Simulation summary

Pt6ZrSi4 (space group P-6m2) by mBEEF → near-Fermi-level density of states (DOS, window half-width ≈ 0.4 eV) 0.333 states/eV per atom
Al3AgTi2 (space group Cmmm) by GGA-PBEsol → bulk modulus B 119 GPa
ZnAuPd (space group I4mm) by GGA-PBEsol (remark: without LO-TO splitting) → top zone-centre optical mode 203 cm⁻¹
Ga2AlP2N (space group Cm) by PET-OMAD-S (machine-learned potential) → bulk modulus B 101 GPa
AgYO2 (space group P6_3/mmc) by MACE-MPA-0 (machine-learned potential) → atomic volume 17.2 Å3/atom
Cd5S3Se2 (space group I-4m2), +2% uniaxial strain along [001] by Stillinger-Weber (force field) → lowest zone-centre optic mode frequency (negative when imaginary) 61.28 cm⁻¹
InAlGa2O6 (space group Cm) by HSE → lowest zone-centre optic mode frequency (negative when imaginary) 105.7 cm⁻¹
Sn4Mn (space group Im-3m) by HSE → near-Fermi-level density of states (DOS, window half-width ≈ 0.2 eV) 0.369 states/eV per atom, spin polarization ratio near the Fermi energy 26.52 %, Hill-averaged shear modulus G_H 26.93 GPa, aggregate Young's modulus Y (VRH) 68.44 GPa, c11 85.73 GPa, c12 31.75 GPa
Ir3Cu (space group P4/mmm) by HISS → lowest zone-centre optic mode frequency (negative when imaginary) 117.5 cm⁻¹
ZrSnSi2O7 (space group C2) by GGA-PBEsol → atomic volume 12.8 Å3/atom
Ta2Ti2N3 (space group I4/mmm) by r2SCAN+SOC → enthalpy of formation -1.46 eV per atom
RuRh2 (space group P-3m1) by GGA-PBEsol → ab-plane electron-phonon resistivity at room temperature 5.845 micro-ohm cm, phonon contribution to the c-axis resistivity at room temperature 8.329 micro-ohm cm, λ 0.442, mean free path l_e of conduction electrons at room temperature 7.345 nm
PtSi (platinum silicide) (space group Pm-3m), constrained to the RuSi lattice by HSE (remark: without LO-TO splitting) → top zone-centre optical mode 235 cm⁻¹
hexagonal diamond silicon, uniaxial [0001] strain of +1% by r²SCAN → calculated minimum direct band gap 1.478 eV [observed: unstrained Si (phase not stated): smallest direct gap 3.4 eV (4.2 K, at the Γ point)]
Zn4LaCd (space group P4/mmm) by PET-OMAD-S (machine-learned potential) → atomic volume 18.3 Å3/atom
BiPb2I (space group R-3m) by GGA-PBEsol → Hill-averaged shear modulus G_H 17.53 GPa, aggregate Young's modulus Y (VRH) 44.98 GPa, c11 60.27 GPa, c12 21.21 GPa, c13 26.44 GPa, c33 43.66 GPa
Ca3NbN3 (space group Cmcm) by HSE → calculated band gap 1.19 eV
Ca4Si2Se7S (space group Pm) by r2SCAN+D3(BJ) → mean high-frequency relative permittivity 5.364, n_∞ (orientational average) 2.316
CuIrLa2C (space group P4/mmm) by HISS → near-Fermi-level density of states (DOS, window half-width ≈ 0.2 eV) 0.276 states/eV per atom
MoRu2Si (space group P4/mmm) by r²SCAN → calculated density 10.05 g cm⁻³, mean nearest-neighbour (NN) spacing 2.547 angstrom, unit-cell edge length a 2.862 angstrom, c 6.575 angstrom, average nearest-neighbor distance at the 12-coordinate Mo site 2.783 angstrom
GaCuMn (space group P6_3/mmc), biaxially strained by +2.4% in the (11-20) plane by r²SCAN (remark: without LO-TO splitting) → top zone-centre optical mode 252 cm⁻¹
ordered ZrTe0.75Se0.25 (space group I4mm) by SevenNet-l3i5 (machine-learned potential) → atomic volume 26.4 Å3/atom
PbOsTaLi (space group F-43m) by PET-OMat-S+D3(BJ) (machine-learned potential) (remark: without LO-TO splitting) → top zone-centre optical mode 385 cm⁻¹
CSi3Ge4 (space group R3m) by r²SCAN → calculated density 4.211 g cm⁻³, mean nearest-neighbour (NN) spacing 2.247 angstrom, unit-cell edge length a 3.774 angstrom, c 37.10 angstrom, average nearest-neighbor distance at the 4-coordinate C site 2.194 angstrom
Ba2CaRuO6 (space group I4/m) by HSE (remark: not the ground state) → total magnetic moment per atom 0.20 μ_B/atom
ordered Ba1.5Sr0.5N2I (space group P1) by r²SCAN → calculated band gap 0.00 eV
Ga2AgLiS4 (space group I-4) by PBEsol+D3(BJ) (remark: doubtful: it includes the strain energy of another functional's geometry) → enthalpy of formation -0.85 eV per atom
Sn2Ge9C (space group P3m1) by GGA-PBEsol → atomic volume 22.9 Å3/atom
RbAsTe2 (space group R3m) by PET-MAD-S 1.6+D3(BJ) (machine-learned potential) → c44 21.09 GPa, ν_H 0.274, polycrystalline longitudinal sound velocity 3.246 km s⁻¹, polycrystalline shear wave velocity 1.812 km s⁻¹, Debye temperature from elastic constants 187.1 K
La4Al3PtGe4 (space group C2) by HSE → enthalpy of formation -0.93 eV per atom
Ga2InP3 (space group Imm2) by GGA-PBEsol → Hill-averaged shear modulus G_H 44.63 GPa, aggregate Young's modulus Y (VRH) 112.4 GPa, ν_H 0.260, empirical-model Hv 6.739 GPa, polycrystalline longitudinal sound velocity 5.575 km s⁻¹
wurtzite GaN (space group P63mc), +2% biaxial strain in the (10-10) plane by HSE → calculated band gap 2.88 eV [observed: unstrained GaN (P63mc): band gap 3.44 eV (direct)]